Calculated properties

We ran r2SCAN+DMFT at 600 K with no U on the anions, paramagnetic on TiSc₂N₃ (space group Immm) (double counting: following, bands: r2scan, kelvin: 600, wavelength: 633) and found that its DMFT energy of the lowest plasmon for the most conductive or the average polarisation is 1.83 eV.